{"compound": "cinnabar CdTe", "method": "Boltzmann transport at a constant relaxation time (r²SCAN's bands fitted to HSE06's, with spin-orbit coupling)", "ratio of the best axis's peak power factor with electrons at 600 K to the worst axis's at that doping": 1.1, "ratio of the best axis's peak power factor with holes at 600 K to the worst axis's at that doping": 3.0, "complexity factor with 10²¹ holes per cm³ at 600 K": 0.9}